Ga2TeS4 (space group C2/m) by r²SCAN+D3(BJ) => calculated energy gap 1.59 eV
CsInS2 (space group C2/c) by GW (G₀W₀@HSE06) => calculated energy gap 4.40 eV